Calculated properties

Crystal & Space group & System & Theory & Remark & Result \\
\hline
zirconium disilicide (ZrSi$_2$) & Cmcm & stoichiometric composition & PBEsol + transition-state theory with r²SCAN vibrations & the same calculation in r2SCAN missed its lab check on diffusion in compounds; a lower path may exist & E$_a$ of Zr net-transport diffusivity (not tracer) at 300 °C, ∥ c 4.90 eV; lg D of Zr parallel to c at 100 °C, mass-transport diffusivity rather than tracer diffusivity, D in cm² s⁻¹ -65.7; lg D of Zr parallel to c at 300 °C, mass-transport diffusivity rather than tracer diffusivity, D in cm² s⁻¹ -42.6; lg D of Zr parallel to c at 400 °C, mass-transport diffusivity rather than tracer diffusivity, D in cm² s⁻¹ -36.2 \\
Al1 Zr3 & Pm$\bar{3}$m & 0.2 atomic percent excess zirconium & PBEsol + transition-state theory with r²SCAN vibrations & the same calculation in r2SCAN missed its lab check on diffusion in compounds; leaves out a mechanism that could be faster; a lower path may exist & -d ln D/d(1/k$_{BT}$) at 300 °C, D being the net-transport (not tracer) diffusivity of Zr 3.41 eV; base-10 logarithm of the net-transport diffusion coefficient of zirconium, as distinct from its tracer value, in cm²/s at 100 °C -45.7; base-10 logarithm of the net-transport diffusion coefficient of zirconium, as distinct from its tracer value, in cm²/s at 300 °C -29.7; base-10 logarithm of the net-transport diffusion coefficient of zirconium, as distinct from its tracer value, in cm²/s at 400 °C -25.2 \\